Calculated properties

When thermal ALD of rhodium films on Rh(100) from the β-diketonate precursor Rh(acac)(CO)₂ with SiH₄ as the second reactant (doses: 10 Pa for 2 s then 100 Pa for 10 s, with 5 s purges, acac: acetylacetonate) is calculated with a mean-field microkinetic model on RPBE//rev-vdW-DF2 (worse than guessing on published processes) (remark: this model missed its lab check; the model has no sink for the precursor's carbon, so any that stays limits growth; saturation is unsure, as dense layers rebuild the surface; no growth of Rh, with solid Si favoured; that may be false, as this functional puts deposition too far uphill), the net number of Rh atoms deposited per unit area per cycle at 100 °C is 0.00 atoms/nm², the net number of Rh atoms deposited per unit area per cycle at 200 °C is 0.00 atoms/nm², the net number of Rh atoms deposited per unit area per cycle at 300 °C is 0.00 atoms/nm² and the net number of Rh atoms deposited per unit area per cycle at 400 °C is 0.00 atoms/nm².